{"formula": "1T-S2Ta", "case": "-2.25% uniaxial strain along [11-20]", "xc": "rSCAN", "density of states within about 0.2 eV of the Fermi level [states/eV per atom]": 0.503, "mean Fermi velocity [10⁵ m/s]": 5.259}
{"formula": "NY5", "sg": "R-3m", "xc": "HSE06 hybrid DFT", "density of states within about 0.2 eV of the Fermi level [states/eV per atom]": 0.830}
{"formula": "ordered Mo0.5W0.5Co2Ni", "sg": "Cmmm", "case": "+1.2% biaxial strain in the (010) plane", "xc": "r2SCAN+rVV10", "density of states within about 0.2 eV of the Fermi level [states/eV per atom]": 1.088, "energy relative to the unstrained cell [meV/atom]": 3.754, "mean in-plane stress, positive in tension [GPa]": 4.062}
{"formula": "Mn4NiTa5", "sg": "P4/mmm", "xc": "MS1", "density of states within about 0.2 eV of the Fermi level [states/eV per atom]": 0.602}
{"formula": "LuMgNi2P2", "sg": "P-3m1", "case": "on the lattice of MgLaNi2P2", "xc": "HSE12s", "density of states within about 0.2 eV of the Fermi level [states/eV per atom]": 0.442}
{"formula": "Hf2NiSi4Ta", "sg": "Pmm2", "xc": "r2SCAN-L", "density of states within about 0.2 eV of the Fermi level [states/eV per atom]": 0.505}
{"formula": "Ba2HfO6Ta", "sg": "P4/mmm", "case": "+1% biaxial strain in the (110) plane", "xc": "LAK", "density of states within about 0.2 eV of the Fermi level [states/eV per atom]": 0.256}
{"formula": "Bi3In2Sb", "sg": "P-6m2", "xc": "DFT-LDA", "remark": "doubtful: the k-mesh, or the interpolation on it, may be too coarse", "density of states within about 0.2 eV of the Fermi level [states/eV per atom]": 0.542}
{"formula": "MoZn7", "sg": "Fm-3m", "xc": "r2SCAN meta-GGA", "density of states within about 0.2 eV of the Fermi level [states/eV per atom]": 0.262}
{"formula": "Co3Cu2Ho", "sg": "P6/mmm", "xc": "DFT-LDA", "density of states within about 0.2 eV of the Fermi level [states/eV per atom]": 2.486, "spin polarisation near the Fermi level [%]": -85.69, "largest spin moment on one atom [μB]": 3.643}
{"formula": "BiPbPd6", "sg": "P4/mmm", "xc": "DFT-LDA", "remark": "doubtful: the k-mesh, or the interpolation on it, may be too coarse", "density of states within about 0.2 eV of the Fermi level [states/eV per atom]": 0.496}
{"formula": "TaMoCo3Al3", "sg": "Pmm2", "xc": "DFT-LDA", "density of states within about 0.2 eV of the Fermi level [states/eV per atom]": 1.015, "spin polarisation near the Fermi level [%]": -23.57, "largest spin moment on one atom [μB]": 1.066}
{"formula": "NpCo2", "sg": "Fd-3m", "case": "+2.25% biaxial strain in the (001) plane", "observed": "unstrained NpCo2 (cubic Laves phase (MgCu2 type), Fd-3m): ordered moment = 0.5 μB (for Np, neutron diffraction or Mössbauer)", "xc": "MS-PBEl", "density of states within about 0.2 eV of the Fermi level [states/eV per atom]": 1.789, "spin polarisation near the Fermi level [%]": 60.84, "largest spin moment on one atom [μB]": 2.798}
{"formula": "RhCo5Ni4", "sg": "P3m1", "case": "-2.25% biaxial strain in the (0001) plane", "xc": "r2SCAN meta-GGA", "density of states within about 0.2 eV of the Fermi level [states/eV per atom]": 0.784, "spin polarisation near the Fermi level [%]": -62.59, "largest spin moment on one atom [μB]": 1.947}
{"formula": "GdRhGa", "sg": "P-62m", "xc": "LDA+U+SOC", "density of states within about 0.2 eV of the Fermi level [states/eV per atom]": 0.644, "largest spin moment on one atom [μB]": 6.886, "largest orbital moment on one atom, in size [μB]": 0.010}
{"formula": "Ga2PtSiSr", "sg": "I4mm", "case": "at 10 GPa", "xc": "AM05", "density of states within about 0.2 eV of the Fermi level [states/eV per atom]": 0.374}
{"formula": "LiNi8", "sg": "I4/mmm", "xc": "DFT (PBEsol)", "density of states within about 0.2 eV of the Fermi level [states/eV per atom]": 1.538, "spin polarisation near the Fermi level [%]": -74.68, "shear modulus (Hill average) [GPa]": 92.60, "Young's modulus (Hill average) [GPa]": 238.7, "elastic constant C11 [GPa]": 339.8, "elastic constant C12 [GPa]": 71.61}
{"formula": "Cr3Ge", "sg": "Pm-3n", "case": "-1% uniaxial strain along [111]", "xc": "DFT (PBEsol)", "density of states within about 0.2 eV of the Fermi level [states/eV per atom]": 0.746, "energy relative to the unstrained cell [meV/atom]": 1.408, "uniaxial stress, positive in tension [GPa]": -3.454}
{"formula": "Ag2AuCdSc4", "sg": "R-3m", "xc": "BEEF-vdW", "density of states within about 0.2 eV of the Fermi level [states/eV per atom]": 1.005}
{"formula": "Al4CdY", "sg": "F-43m", "xc": "DFT (PBEsol)", "density of states within about 0.2 eV of the Fermi level [states/eV per atom]": 0.717}
{"formula": "AlC2PbSc4", "sg": "P-6m2", "xc": "LAK", "density of states within about 0.2 eV of the Fermi level [states/eV per atom]": 0.220}
{"formula": "CrNV2Zn", "sg": "P4/mmm", "xc": "r2SCAN meta-GGA", "remark": "doubtful", "density of states within about 0.2 eV of the Fermi level [states/eV per atom]": 0.767, "spin polarisation near the Fermi level [%]": 20.00, "elastic constant C11 [GPa]": 135.2, "elastic constant C12 [GPa]": 229.7, "elastic constant C13 [GPa]": 148.2, "elastic constant C33 [GPa]": 204.7}
{"formula": "F6KRe", "sg": "Fm-3m", "case": "+2% uniaxial strain along [110]", "xc": "DFT (PBEsol)", "remark": "doubtful: the average over energy may be far from the value at the Fermi level itself, and can even change the other way", "density of states within about 0.2 eV of the Fermi level [states/eV per atom]": 1.018}
{"formula": "HfSTe", "sg": "R-3m", "case": "at 4 GPa", "xc": "r2SCAN+rVV10", "density of states within about 0.2 eV of the Fermi level [states/eV per atom]": 0.198}